Relaxed structures from a DFT study of these cases:
- C on O's site with added H near the interface of amorphous SiO2 on amorphous InGaZnO4
- C on O's site near the interface of amorphous SiO2 on amorphous InGaZnO4

They can include metastable forms and reference structures, such as a clean host or a free molecule. Learned potentials proposed many of the starting structures, and made any amorphous part.

A periodic cell (CGa20In20O149Si35Zn20, charge -1, net moment 1 μB), relaxed in HSE06:
245
Lattice="11 0 0 0 11 0 0 0 26.3236" pbc="T T T"
Si 9.361 10.174 0.141
O 7.728 10.28 0.112
O 4.712 10.45 0.05
O 6.682 1.953 0.413
O 1.379 7.526 0.463
O 9.975 0.625 0.584
Zn 8.733 2.166 0.613
O 4.543 3.717 0.561
Zn 0.381 5.786 0.582
Ga 6.261 0.212 0.748
O 1.873 2.534 0.655
O 2.021 10.478 0.751
In 5.295 5.841 0.947
O 9.509 6.026 1.083
C 6.57 7.582 1.207
O 9.938 9.081 1.2
In 0.88 0.905 1.625
Zn 2.908 3.746 1.947
In 8.575 7.613 2.032
Ga 0.737 8.611 1.982
O 8.989 3.191 2.217
O 0.987 4.777 2.227
O 6.258 10.909 2.546
O 4.232 5.347 2.695
Zn 5.034 9.338 2.817
Ga 10.605 3.691 2.893
O 2.327 8.316 2.942
O 10.652 7.464 3.145
O 0.618 10.29 3.092
O 6.03 2.904 3.211
O 3.701 10.675 3.194
O 0.337 2.042 3.26
O 3.191 2.566 3.431
Zn 7.841 2.483 3.585
Zn 3.532 6.962 3.612
In 4.897 1.252 3.751
Ga 5.533 4.565 3.805
Zn 0.714 5.979 3.936
O 8.087 8.669 3.902
O 7.057 5.608 4.003
Ga 2.267 9.918 3.995
O 5.091 8.035 4.22
Zn 7.33 10.402 4.233
O 8.554 0.882 4.455
O 10.318 4.547 4.548
In 10.709 0.65 4.707
O 2.359 6.171 4.948
Zn 6.829 7.362 4.927
In 9.894 8.274 4.918
Ga 2.609 2.268 5.117
O 1.87 0.587 5.281
O 5.725 10.845 5.352
O 4.83 4.739 5.503
In 8.4 4.964 5.488
O 2.678 9.068 5.645
O 4.422 2.104 5.739
O 7.318 3.167 5.694
O 10.77 9.875 5.802
Zn 4.81 9.054 5.941
O 8.619 6.967 5.987
O 0.194 7.072 6.129
O 1.934 3.599 6.216
Ga 3.176 5.038 6.261
O 10.29 1.906 6.355
Zn 10.959 3.733 6.356
Ga 1.914 7.581 6.464
In 8.144 1.411 6.565
Ga 5.623 3.514 6.729
O 6.22 7.889 6.93
Ga 4.765 0.717 6.96
O 8.244 10.411 7.129
In 2.029 10.517 7.201
O 9.529 4.796 7.343
O 3.026 6.443 7.42
Ga 10.028 6.667 7.54
Zn 10.102 9.869 7.648
O 4.31 10.047 7.598
O 6.16 1.689 7.694
O 6.643 4.872 7.711
Ga 7.544 8.844 7.789
O 3.02 1.238 7.851
O 4.058 3.939 7.9
O 1.635 8.654 8.172
O 9.244 8.187 8.319
Zn 10.515 1.727 8.412
Ga 2.563 2.894 8.408
Zn 5.745 6.591 8.392
O 0.404 0.029 8.479
O 8.633 2.257 8.468
Ga 7.993 3.985 8.644
O 0.729 3.267 8.737
O 0.383 6.189 8.809
In 2.33 6.958 9.372
Ga 6.55 1.413 9.54
O 4.397 7.604 9.524
O 6.865 9.21 9.474
Ga 10.85 4.661 9.625
In 4.723 9.603 9.679
Zn 4.84 4.081 9.806
O 6.619 3.258 9.94
O 9.005 4.815 9.966
Zn 0.979 9.614 9.983
O 5.008 0.583 10.103
O 3.176 2.915 10.231
O 6.36 6.134 10.437
O 3.54 5.512 10.558
O 7.731 0.733 10.773
In 8.367 9.69 10.795
O 2.816 10.069 10.803
O 10.342 10.306 10.839
In 3.222 1.057 11.129
O 1.42 7.925 11.085
Ga 7.991 5.803 11.217
O 0.586 4.914 11.311
Ga 4.822 6.7 11.311
O 9.852 2.441 11.445
Zn 2.412 4.209 11.477
O 9.046 7.223 11.657
In 7.821 2.634 11.778
Ga 10.659 0.831 11.859
O 1.347 1.537 12.055
O 4.773 8.43 12.091
In 0.167 6.848 12.331
O 5.813 2.46 12.402
Zn 10.638 3.784 12.61
O 7.661 4.593 12.567
In 2.723 8.856 12.722
O 7.588 9.458 12.704
O 4.627 5.668 13.069
O 3.685 1.127 13.187
O 2.522 4.128 13.43
O 2.24 6.81 13.384
O 9.991 10.982 13.418
Zn 8.546 7.907 13.468
Ga 5.794 9.178 13.514
Si 5.216 1.517 13.606
O 10.28 5.443 13.642
O 6.013 0.098 13.712
Zn 7.981 0.164 13.652
O 10.435 8.322 13.7
O 1.414 10.042 13.801
In 6.043 4.203 13.893
Si 3.177 5.579 13.879
In 1.974 2.068 14.045
O 8.309 2.051 13.978
O 10.927 2.662 14.169
Si 10.876 9.805 14.164
O 6.767 7.807 14.421
O 4.148 9.212 14.535
O 5.255 2.529 14.835
Si 9.524 2.504 14.969
Si 9.803 5.407 15.183
O 8.718 6.6 15.438
O 9.131 3.979 15.531
O 6.386 5.341 15.499
O 3.459 5.596 15.473
Si 7.08 6.742 15.625
O 10.358 9.957 15.711
O 2.17 2.023 16.017
O 0.092 5.641 16.112
Si 4.117 9.701 16.09
O 9.773 1.493 16.201
O 5.414 10.634 16.323
O 2.801 10.519 16.519
O 7.924 10.761 16.548
Si 9.532 10.965 16.661
Si 3.635 5.118 17.012
O 4.425 3.735 17.093
O 6.717 7.402 17.053
O 4.29 8.471 17.108
Si 2.532 0.995 17.167
Si 6.543 0.2 17.302
O 6.357 1.798 17.481
O 2.137 4.99 17.638
Si 0.61 5.513 17.62
O 4.51 6.117 17.946
Si 5.324 7.501 17.874
O 3.834 1.416 18.05
Si 4.995 2.539 17.986
O 1.332 0.903 18.24
O 9.998 10.722 18.178
O 0.55 7.007 18.254
O 10.623 4.545 18.468
O 6.478 10.538 18.777
Si 10.965 0.699 19.033
O 10.117 2.059 19.214
O 5.78 8.069 19.331
O 5.345 3.133 19.458
O 2.573 8.101 19.596
Si 10.34 3.562 19.719
Si 1.117 7.401 19.7
Si 5.873 9.589 19.925
O 4.337 9.934 20.321
O 3.099 4.096 20.417
O 0.287 0.066 20.471
O 0.139 8.436 20.462
O 9.06 4.039 20.602
O 1.264 6.051 20.559
O 0.631 3.526 20.679
Si 4.667 3.883 20.699
Si 3.309 8.816 20.855
O 5.279 5.365 20.951
Si 1.732 4.607 21.079
Si 0.595 9.742 21.32
O 6.71 9.759 21.287
O 4.018 7.655 21.739
O 2.163 9.581 21.695
O 4.849 3 22.036
Si 4.987 6.426 22.136
Si 8.733 4.008 22.187
O 7.42 3.132 22.503
O 6.415 7.026 22.54
O 1.866 4.736 22.669
O 10.81 9.839 22.7
O 6.062 0.858 22.817
O 8.524 5.507 22.768
Si 6.746 10.395 22.795
O 8.864 8.115 22.925
Si 6.03 2.451 22.987
O 10.024 3.446 22.972
O 8.322 10.662 23.11
Si 7.855 6.9 23.234
O 4.289 5.603 23.368
Si 9.433 9.547 23.443
Si 2.81 5.149 23.897
O 6.083 9.434 23.886
O 5.683 2.848 24.515
Si 10.462 3.458 24.53
O 2.195 6.468 24.616
O 0.654 2.376 24.689
O 2.837 3.805 24.822
O 7.646 6.854 24.837
O 9.79 9.613 25.013
O 2.915 1.006 25.105
O 2.806 9.155 25.081
O 10.788 4.931 25.157
O 9.072 3.144 25.338
Si 2.132 2.433 25.375
Si 2.611 7.635 25.685
In 6.123 8.503 25.65
In 8.637 5.254 25.773
Si 3.115 10.559 25.897
Si 5.853 3.226 26.082
O 4.097 7.23 26.188
O 6.763 4.562 26.263

A periodic cell (CGa20In20O149Si35Zn20, charge -2), relaxed in HSE06:
245
Lattice="11 0 0 0 11 0 0 0 26.3236" pbc="T T T"
O 3.835 7.079 0.031
O 6.485 4.623 0.072
Si 9.397 10.19 0.146
O 7.771 10.369 0.076
O 6.877 1.986 0.287
Zn 8.868 2.129 0.449
O 1.186 7.635 0.422
O 10.095 0.617 0.517
O 4.457 2.999 0.502
Zn 0.221 5.856 0.631
O 1.774 2.652 0.678
Ga 6.307 0.32 0.791
O 2.233 10.636 0.875
O 9.309 6.096 1.112
In 5.345 6.153 1.053
O 9.863 9.122 1.269
C 6.366 7.998 1.352
In 0.957 0.956 1.673
Zn 3.18 3.541 1.865
In 8.405 7.701 2.044
Ga 0.646 8.568 2.042
O 8.979 3.114 2.102
O 0.792 4.84 2.229
O 6.53 0.286 2.59
O 4.275 5.224 2.608
Zn 5.167 8.992 2.613
Ga 10.533 3.658 2.881
O 2.271 8.179 2.926
O 0.697 10.262 3.079
Zn 7.764 2.128 3.217
O 10.566 7.455 3.175
O 3.96 10.382 3.232
O 0.288 2.026 3.297
O 6.012 2.865 3.277
O 3.128 2.323 3.353
Zn 3.512 6.854 3.621
In 4.903 1.149 3.758
Ga 5.575 4.53 3.807
Zn 0.664 5.952 3.899
Ga 2.371 9.8 3.91
O 7.059 5.607 3.968
O 8.025 8.636 3.987
O 5.031 7.89 4.324
Zn 7.299 10.372 4.255
O 8.569 0.842 4.474
O 10.269 4.482 4.562
In 10.72 0.591 4.715
O 2.308 6.098 4.938
Zn 6.778 7.301 5.006
In 9.841 8.219 4.958
Ga 2.592 2.21 5.087
O 1.89 0.519 5.254
In 8.384 4.887 5.432
O 5.746 10.823 5.413
O 4.8 4.708 5.484
O 2.638 9.013 5.626
O 4.388 2.063 5.727
O 7.258 3.184 5.828
O 10.74 9.827 5.816
Zn 4.78 9.025 5.91
O 8.586 6.877 6.017
O 0.157 7.021 6.144
O 1.905 3.541 6.174
Zn 10.931 3.679 6.332
Ga 3.141 4.985 6.252
O 10.282 1.85 6.374
Ga 1.883 7.529 6.44
In 8.112 1.399 6.539
Ga 5.589 3.5 6.742
Ga 4.742 0.686 6.96
O 6.213 7.883 6.98
O 8.236 10.421 7.197
In 2.005 10.47 7.166
O 9.49 4.735 7.365
O 2.985 6.394 7.412
Ga 9.979 6.613 7.543
O 4.275 10.008 7.586
O 6.112 1.656 7.722
Zn 10.087 9.841 7.66
O 6.547 4.859 7.811
Ga 7.528 8.845 7.816
O 2.993 1.185 7.868
O 4.001 3.898 7.882
O 1.619 8.62 8.17
O 9.222 8.156 8.323
Zn 10.479 1.685 8.406
Ga 2.534 2.84 8.412
Zn 5.742 6.593 8.422
O 8.592 2.216 8.482
O 0.399 10.995 8.485
Ga 7.98 3.966 8.616
O 0.709 3.223 8.745
O 0.347 6.161 8.82
In 2.309 6.927 9.356
Ga 6.56 1.39 9.538
O 4.372 7.592 9.539
O 6.848 9.202 9.503
Ga 10.83 4.622 9.621
In 4.7 9.593 9.655
Zn 4.84 4.064 9.761
O 6.609 3.232 9.962
O 8.986 4.769 9.983
Zn 0.977 9.596 9.962
O 5.02 0.554 10.137
O 3.171 2.891 10.231
O 6.37 6.16 10.468
O 3.549 5.487 10.553
O 7.73 0.723 10.804
In 8.363 9.691 10.794
O 2.805 10.057 10.811
O 10.345 10.282 10.856
In 3.229 1.04 11.134
O 1.421 7.907 11.079
Ga 7.995 5.79 11.22
O 0.59 4.891 11.304
Ga 4.815 6.691 11.312
O 9.857 2.42 11.457
Zn 2.419 4.192 11.472
O 9.06 7.203 11.663
In 7.823 2.643 11.758
Ga 10.668 0.812 11.862
O 1.355 1.517 12.071
O 4.766 8.416 12.111
In 0.166 6.832 12.315
O 5.825 2.462 12.427
Zn 10.65 3.767 12.605
O 7.674 4.588 12.582
In 2.719 8.844 12.708
O 7.595 9.45 12.71
O 4.635 5.657 13.071
O 3.693 1.121 13.199
O 2.531 4.12 13.436
O 2.244 6.799 13.379
O 10.003 10.973 13.432
Zn 8.554 7.901 13.461
Ga 5.8 9.171 13.513
Zn 7.989 0.172 13.632
Si 5.224 1.511 13.619
O 10.297 5.43 13.638
O 6.023 0.093 13.715
O 10.443 8.31 13.706
O 1.425 10.022 13.817
In 6.05 4.193 13.895
Si 3.185 5.574 13.875
O 8.324 2.054 13.994
In 1.986 2.061 14.056
O 10.946 2.663 14.174
Si 10.884 9.791 14.172
O 6.777 7.797 14.424
O 4.164 9.215 14.55
O 5.258 2.518 14.853
Si 9.544 2.505 14.974
Si 9.828 5.407 15.179
O 8.736 6.592 15.434
O 9.166 3.98 15.549
O 6.402 5.332 15.504
O 3.477 5.614 15.469
Si 7.1 6.732 15.623
O 10.373 9.948 15.723
O 2.156 2.01 16.036
O 0.124 5.669 16.095
Si 4.143 9.713 16.096
O 9.81 1.497 16.205
O 5.426 10.666 16.322
O 2.824 10.519 16.543
O 7.941 10.787 16.534
Si 9.552 10.972 16.66
Si 3.663 5.142 17.006
O 4.435 3.75 17.081
O 6.756 7.396 17.055
O 4.339 8.491 17.121
Si 2.545 0.994 17.188
Si 6.563 0.227 17.292
O 6.373 1.823 17.489
O 2.167 5.026 17.636
Si 0.641 5.545 17.603
O 4.545 6.133 17.944
Si 5.367 7.513 17.88
Si 5.007 2.565 17.988
O 3.849 1.44 18.058
O 0.572 7.036 18.243
O 10.004 10.738 18.183
O 1.361 0.876 18.281
O 10.66 4.566 18.437
O 6.52 10.552 18.759
Si 10.97 0.712 19.045
O 10.151 2.091 19.194
O 5.83 8.086 19.332
O 5.355 3.187 19.447
O 2.593 8.151 19.564
Si 10.376 3.596 19.695
Si 1.147 7.432 19.687
Si 5.922 9.612 19.916
O 4.384 9.966 20.294
O 3.113 4.115 20.439
O 0.235 0.092 20.502
O 9.092 4.096 20.547
O 1.306 6.086 20.547
O 0.167 8.464 20.451
O 0.655 3.565 20.668
Si 4.684 3.921 20.705
Si 3.331 8.869 20.822
O 5.274 5.408 20.967
Si 1.751 4.644 21.099
Si 0.611 9.765 21.323
O 6.774 9.81 21.261
O 2.192 9.66 21.644
O 4.01 7.705 21.712
O 4.895 3.019 22.021
Si 8.755 4.077 22.132
Si 4.972 6.483 22.144
O 7.483 3.135 22.41
O 6.394 7.101 22.525
O 1.871 4.786 22.687
O 8.463 5.563 22.677
O 10.87 9.798 22.729
O 6.134 0.896 22.806
Si 6.833 10.444 22.771
O 10.065 3.596 22.933
O 8.86 8.134 22.938
Si 6.1 2.492 22.955
O 8.415 10.697 23.081
Si 7.826 6.932 23.226
O 4.262 5.693 23.381
Si 9.475 9.543 23.455
Si 2.773 5.286 23.929
O 6.191 9.465 23.851
O 5.804 2.96 24.46
Si 10.461 3.634 24.505
O 2.119 6.644 24.53
O 0.658 2.562 24.684
O 7.599 6.846 24.825
O 2.822 3.979 24.908
O 9.802 9.57 25.03
O 2.848 1.103 25.097
O 10.699 5.09 25.174
O 2.842 9.232 25.193
O 9.033 3.261 25.25
Si 2.131 2.561 25.416
Si 2.505 7.7 25.738
In 6.306 8.686 25.675
In 8.453 5.237 25.852
Si 3.19 10.687 25.921
Si 5.83 3.144 26.077
O 4.814 10.639 26.269

A periodic cell (CGa20In20O149Si35Zn20, charge -2), relaxed in HSE06:
245
Lattice="11 0 0 0 11 0 0 0 26.3236" pbc="T T T"
O 6.497 4.625 0.12
Si 9.424 10.156 0.131
O 7.81 10.347 0.069
O 6.889 1.979 0.236
Zn 8.89 2.093 0.377
O 1.331 7.599 0.426
O 10.127 0.593 0.483
O 4.465 3.012 0.502
Zn 0.252 5.857 0.632
Ga 6.339 0.295 0.726
O 1.8 2.616 0.691
O 2.303 10.641 0.878
O 9.336 6.124 1.097
In 5.339 6.161 1.08
O 9.929 9.102 1.257
C 6.32 8.037 1.355
In 0.946 0.906 1.646
Zn 3.199 3.471 1.904
In 8.38 7.739 1.921
O 9.036 3.116 2.014
Ga 0.785 8.544 2.037
O 0.837 4.8 2.198
O 6.541 0.311 2.516
O 4.276 5.245 2.623
Zn 5.154 9.022 2.659
Ga 10.574 3.621 2.848
O 2.481 8.232 2.857
Zn 7.796 2.133 3.097
O 0.769 10.229 3.074
O 10.779 7.412 3.158
O 0.355 2.007 3.276
O 6.054 2.858 3.29
O 4.042 10.43 3.425
O 3.259 2.385 3.476
Zn 3.603 6.899 3.722
Ga 5.559 4.505 3.812
In 5.04 1.154 3.95
Zn 0.753 5.87 3.886
O 8.134 8.557 3.877
Ga 2.419 9.796 3.933
O 7.019 5.601 3.986
Zn 7.486 10.325 3.958
O 8.658 0.853 4.312
O 5.095 7.985 4.419
O 10.293 4.442 4.536
In 10.725 0.605 4.723
In 9.924 8.142 4.884
O 2.359 6.079 4.952
Zn 6.833 7.322 5.012
Ga 2.609 2.193 5.147
O 1.817 0.549 5.326
O 6.218 10.902 5.338
In 8.391 4.849 5.384
O 4.755 4.587 5.484
O 2.571 9.02 5.632
O 7.262 3.165 5.814
O 10.605 9.822 5.79
O 4.307 1.883 5.916
Zn 5.022 9.303 5.899
O 8.616 6.847 5.955
O 0.188 6.988 6.153
O 1.871 3.515 6.253
Zn 10.874 3.619 6.338
Ga 3.133 4.952 6.292
In 7.913 1.235 6.368
O 10.148 1.825 6.374
Ga 1.91 7.515 6.453
Ga 5.615 3.487 6.764
O 6.246 7.947 7.01
In 1.967 10.453 7.161
O 9.449 4.718 7.355
O 2.996 6.376 7.435
Ga 9.972 6.589 7.518
O 4.258 10.107 7.544
O 8.206 10.514 7.509
Ga 4.498 0.922 7.561
O 6.096 1.781 7.707
Zn 10.056 9.809 7.651
O 6.512 4.878 7.804
O 3.957 3.868 7.913
Ga 7.538 8.854 7.912
O 2.762 1.2 8.166
O 1.621 8.615 8.179
O 9.221 8.115 8.313
Zn 10.353 1.628 8.369
Zn 5.703 6.617 8.398
O 8.476 2.184 8.512
Ga 2.398 2.953 8.466
O 0.35 10.97 8.468
Ga 7.963 3.987 8.598
O 0.579 3.214 8.779
O 0.34 6.149 8.813
In 2.286 6.942 9.369
Ga 6.781 1.442 9.455
O 4.354 7.616 9.523
O 6.84 9.119 9.614
Ga 10.777 4.645 9.651
In 4.732 9.597 9.667
O 5.024 0.651 9.799
Zn 4.838 4.075 9.782
O 6.616 3.268 9.984
O 8.944 4.819 9.973
Zn 0.964 9.629 9.952
O 3.134 2.977 10.264
O 6.319 6.144 10.471
O 3.506 5.537 10.568
O 2.854 10.087 10.784
O 7.682 0.704 10.899
In 8.365 9.669 10.866
O 10.329 10.305 10.859
In 3.216 1.083 11.021
O 1.401 7.962 11.087
Ga 7.949 5.816 11.226
O 0.552 4.935 11.321
Ga 4.786 6.718 11.314
O 9.808 2.464 11.46
Zn 2.39 4.255 11.514
O 9.012 7.24 11.674
Ga 10.628 0.853 11.842
In 7.778 2.678 11.788
O 1.326 1.532 12.014
O 4.75 8.444 12.106
In 0.141 6.874 12.318
O 5.778 2.492 12.414
Zn 10.611 3.803 12.615
O 7.634 4.628 12.607
In 2.703 8.887 12.709
O 7.58 9.451 12.78
O 3.658 1.125 13.104
O 4.594 5.681 13.085
O 9.97 0.011 13.418
O 2.212 6.836 13.386
O 2.486 4.153 13.464
Zn 8.528 7.888 13.512
Ga 5.777 9.178 13.53
Zn 7.946 0.206 13.621
Si 5.168 1.524 13.585
O 10.263 5.467 13.64
O 5.974 0.113 13.692
O 10.42 8.345 13.7
O 1.396 10.072 13.799
In 5.991 4.208 13.901
Si 3.145 5.607 13.893
In 1.952 2.045 14
O 8.278 2.08 14.008
O 10.911 2.671 14.161
Si 10.854 9.832 14.155
O 6.715 7.779 14.442
O 4.129 9.226 14.546
O 5.167 2.524 14.826
Si 9.515 2.521 14.973
Si 9.8 5.427 15.181
O 8.699 6.609 15.434
O 6.381 5.312 15.527
O 3.446 5.657 15.485
O 9.148 3.998 15.551
Si 7.058 6.723 15.638
O 10.348 9.976 15.708
O 2.144 1.996 15.977
O 0.095 5.689 16.096
Si 4.113 9.712 16.097
O 9.773 1.514 16.207
O 5.403 10.657 16.315
O 2.793 10.513 16.545
O 7.914 10.787 16.54
Si 9.523 10.986 16.655
Si 3.631 5.157 17.014
O 4.409 3.767 17.069
O 6.725 7.383 17.075
O 4.311 8.486 17.115
Si 2.516 1.003 17.153
Si 6.533 0.231 17.287
O 6.342 1.83 17.457
O 2.135 5.018 17.638
Si 0.611 5.545 17.603
Si 5.334 7.517 17.893
O 3.818 1.451 18.027
Si 4.979 2.572 17.962
O 4.505 6.14 17.967
O 1.323 0.919 18.238
O 0.546 7.031 18.25
O 9.985 10.742 18.174
O 10.627 4.562 18.427
O 6.474 10.575 18.764
Si 10.953 0.72 19.028
O 10.117 2.087 19.203
O 5.794 8.107 19.339
O 5.335 3.176 19.426
O 2.564 8.158 19.564
Si 10.354 3.595 19.69
Si 1.124 7.428 19.69
Si 5.882 9.634 19.924
O 4.342 9.977 20.308
O 3.107 4.107 20.447
O 0.135 8.453 20.45
O 0.255 0.086 20.47
O 0.647 3.561 20.645
O 9.081 4.102 20.554
O 1.3 6.083 20.551
Si 4.683 3.915 20.69
Si 3.301 8.865 20.828
O 5.274 5.406 20.929
Si 1.74 4.635 21.093
Si 0.579 9.76 21.311
O 6.733 9.838 21.27
O 3.994 7.694 21.698
O 2.154 9.63 21.666
O 4.917 3.02 22.006
Si 8.754 4.061 22.141
Si 4.966 6.473 22.111
O 7.508 3.083 22.415
O 6.384 7.089 22.504
O 1.851 4.763 22.685
O 8.43 5.531 22.707
O 10.797 9.822 22.69
Si 6.764 10.424 22.803
O 6.094 0.892 22.87
O 10.088 3.607 22.922
Si 6.102 2.493 22.966
O 8.841 8.097 22.961
Si 7.794 6.906 23.247
O 8.341 10.651 23.151
O 4.257 5.662 23.335
Si 9.439 9.516 23.466
O 6.075 9.425 23.831
Si 2.777 5.27 23.904
O 5.803 3.019 24.455
Si 10.475 3.655 24.496
O 2.146 6.639 24.507
O 0.662 2.577 24.699
O 7.537 6.81 24.837
O 2.825 3.991 24.917
O 9.846 9.534 25.021
O 2.856 1.123 25.072
O 2.806 9.283 25.122
O 9.038 3.28 25.222
O 10.715 5.106 25.173
Si 2.137 2.572 25.424
Si 2.57 7.734 25.657
In 6.026 8.624 25.655
In 8.456 5.236 25.857
Si 3.196 10.711 25.882
Si 5.839 3.157 26.078
O 4.043 7.238 26.111
O 4.824 10.626 26.206

A periodic cell (CGa20In20O149Si35Zn20, charge +3, net moment 1 μB), relaxed in HSE06:
245
Lattice="11 0 0 0 11 0 0 0 26.3236" pbc="T T T"
O 4.378 2.757 0.038
O 6.797 1.545 0.116
O 7.405 9.369 0.07
Si 9.054 9.73 0.223
In 4.672 5.153 0.316
O 1.466 7.495 0.448
Zn 0.177 5.867 0.562
Ga 6.343 10.858 0.588
Zn 8.777 1.967 0.669
O 2.253 10.504 0.834
O 2.092 2.569 0.919
O 9.283 5.872 1.036
O 8.928 0.098 1.114
O 9.936 8.701 1.104
O 6.146 6.481 1.182
Zn 4.045 9.637 1.913
Ga 0.802 8.568 1.964
In 1.81 0.989 2.245
O 8.745 3.135 2.221
Zn 2.238 3.953 2.252
O 0.571 4.795 2.265
O 3.971 4.928 2.316
C 6.499 6.969 2.285
In 8.729 7.321 2.327
O 6.118 10.522 2.35
O 2.771 8.38 2.759
Zn 8.082 10.686 2.929
Ga 10.348 3.544 2.957
O 0.772 10.123 3.098
O 0.213 1.91 3.197
O 5.773 2.357 3.197
O 5.676 7.192 3.242
O 10.877 7.407 3.185
O 3.459 10.987 3.247
Zn 3.605 6.71 3.33
Ga 4.564 3.619 3.623
O 8.479 9.003 3.642
Zn 7.632 2.582 3.651
O 2.897 2.763 3.723
In 5.296 0.515 4.119
Zn 0.589 5.8 4.122
Ga 2.311 9.796 4.143
O 8.466 0.894 4.396
O 10.169 4.403 4.622
In 10.639 0.584 4.725
Zn 6.878 8.288 4.674
O 2.452 6.044 4.773
O 8.261 6.849 4.862
In 9.927 8.217 4.942
O 5.77 9.776 5.078
O 1.787 0.429 5.338
O 4.779 4.438 5.278
Ga 2.678 2.036 5.461
O 7.31 3.184 5.553
O 2.816 8.874 5.636
In 8.226 5.046 5.724
O 4.459 1.603 5.804
O 10.782 9.809 5.83
O 0.168 6.859 6.053
Ga 3.223 4.958 6.199
O 10.256 1.793 6.424
O 1.924 3.546 6.361
Zn 10.877 3.639 6.38
Ga 1.909 7.451 6.42
Zn 4.737 8.93 6.442
In 8.138 1.369 6.53
Ga 5.678 3.455 6.688
O 6.26 7.857 7.094
O 9.53 4.87 7.341
O 3.07 6.362 7.349
In 1.95 10.402 7.271
O 8.24 10.474 7.37
O 6.747 4.88 7.533
O 6.198 1.747 7.6
Ga 4.523 0.907 7.728
Ga 10.281 6.569 7.708
Zn 10.086 9.805 7.675
O 2.717 1.356 7.805
O 4.119 3.849 7.826
O 4.1 10.107 7.807
O 9.206 8.025 7.922
Ga 7.514 8.893 7.944
O 1.496 8.477 8.002
Ga 2.398 3.058 8.384
Zn 10.443 1.617 8.529
O 8.559 2.269 8.499
Zn 5.8 6.608 8.525
O 0.376 10.911 8.584
Ga 7.978 4.042 8.71
O 0.564 3.227 8.803
O 0.522 6.048 8.915
In 2.357 7.029 9.385
Ga 6.742 1.539 9.465
O 4.368 7.678 9.528
O 4.965 0.777 9.69
O 6.914 9.22 9.658
Zn 4.787 4.072 9.826
Ga 10.812 4.589 9.81
O 6.6 3.367 9.9
In 4.783 9.643 9.941
O 8.988 4.963 9.951
O 3.082 3.01 10.175
Zn 0.909 9.765 10.218
O 6.349 6.194 10.438
O 3.542 5.547 10.544
O 2.851 10.2 10.847
O 7.622 0.801 10.863
O 10.275 10.511 10.943
In 3.13 1.199 11.135
O 1.391 8.046 11.066
In 8.338 9.818 11.058
Ga 7.974 5.883 11.273
Ga 4.804 6.74 11.345
O 0.559 4.992 11.427
O 9.774 2.602 11.494
Zn 2.389 4.293 11.521
O 9.015 7.319 11.71
In 7.75 2.645 11.94
Ga 10.591 1.012 12.013
O 4.802 8.552 12.028
O 1.291 1.709 12.08
O 5.69 2.512 12.317
In 0.161 6.96 12.39
O 7.599 4.654 12.586
Zn 10.569 3.914 12.736
In 2.719 8.963 12.794
O 7.624 9.546 12.956
O 4.59 5.763 13.06
O 3.606 1.18 13.161
O 2.22 6.902 13.351
O 9.927 0.103 13.524
O 2.506 4.203 13.454
Si 5.141 1.575 13.555
Zn 8.55 7.92 13.596
Ga 5.782 9.227 13.558
O 5.943 0.17 13.677
O 10.271 5.578 13.733
O 10.441 8.443 13.73
O 1.381 10.202 13.753
In 5.972 4.28 13.916
Si 3.139 5.666 13.884
Zn 7.904 0.209 14.079
In 1.932 2.141 14.112
O 8.24 2.143 14.082
O 10.865 2.721 14.21
Si 10.867 9.928 14.204
O 6.623 7.721 14.337
O 4.086 9.241 14.494
O 5.196 2.583 14.778
Si 9.479 2.607 15.056
Si 9.765 5.53 15.271
O 8.642 6.715 15.426
O 3.422 5.691 15.462
O 9.113 4.091 15.594
O 6.383 5.317 15.555
Si 6.988 6.763 15.607
O 10.445 10.07 15.776
O 2.043 2.042 16.082
Si 4.043 9.689 16.076
O 9.739 1.599 16.284
O 10.997 5.797 16.253
O 5.426 10.505 16.272
O 7.937 10.811 16.365
O 2.78 10.572 16.499
Si 9.548 0.049 16.69
O 4.356 3.714 16.946
Si 3.578 5.103 16.97
O 6.593 7.48 16.984
O 4.12 8.415 17.044
Si 6.542 0.165 17.205
Si 2.471 1.012 17.215
O 6.308 1.754 17.332
O 2.094 4.938 17.596
Si 0.6 5.528 17.713
Si 5.197 7.485 17.806
Si 4.982 2.555 17.855
O 4.457 6.07 17.925
O 3.809 1.454 18.04
O 9.886 10.797 18.232
O 1.299 0.838 18.318
O 0.639 6.964 18.449
O 10.652 4.53 18.568
O 6.572 10.494 18.67
Si 10.926 0.674 19.129
O 5.463 3.267 19.236
O 5.663 8.052 19.243
O 10.145 2.066 19.387
O 2.665 8.143 19.685
Si 10.441 3.57 19.842
Si 5.928 9.547 19.801
Si 1.262 7.353 19.866
O 4.453 10.033 20.3
O 3.223 3.978 20.381
Si 4.818 3.963 20.517
O 0.206 10.961 20.542
O 1.535 6.022 20.741
O 0.262 8.326 20.677
O 0.764 3.502 20.758
O 9.265 4.14 20.826
O 5.256 5.501 20.808
Si 3.413 8.944 20.878
Si 1.923 4.517 21.137
O 6.868 9.477 21.104
Si 0.662 9.706 21.428
O 2.26 9.698 21.729
O 5.228 3.115 21.817
O 4.195 7.83 21.785
Si 5.107 6.531 22.025
O 6.219 0.718 22.205
Si 8.976 3.887 22.386
O 6.613 6.968 22.423
Si 6.813 10.254 22.523
Si 6.273 2.247 22.64
O 7.76 2.858 22.568
O 2.165 4.53 22.748
O 10.906 9.74 22.849
O 8.353 10.473 22.986
O 10.285 3.382 23.177
O 8.534 5.274 23.191
O 4.441 5.785 23.35
Si 7.897 6.764 23.347
O 8.99 7.936 23.258
Si 9.486 9.475 23.513
O 5.982 9.523 23.695
Si 2.952 5.345 23.859
O 5.761 2.328 24.169
O 2.168 6.679 24.356
Si 10.777 3.537 24.718
O 1.187 2.787 24.931
O 7.342 6.722 24.9
O 2.677 9.23 24.989
O 3.011 1.053 25.139
O 9.695 9.812 25.092
O 3.132 4.378 25.212
O 10.753 5.098 25.174
In 5.9 8.249 25.229
Si 2.557 7.701 25.539
O 9.436 3.04 25.589
Si 2.676 2.62 25.7
Si 5.859 2.658 25.707
In 8.451 5.003 25.75
Si 3.104 10.588 25.785
O 6.474 4.155 26.003
O 4.122 7.245 25.98
O 4.679 10.158 26.318
